First-principles data

Calculations on Co$_{3}$Ru$_{2}$ (#123) with PBEsol+DMFT yield a largest persistent d-electron local moment in the paramagnet of 0.904 Bohr magnetons, a max. d-shell μ$_{inst}$ of 1.639 Bohr magnetons and a mass enhancement m*/m of 1.948.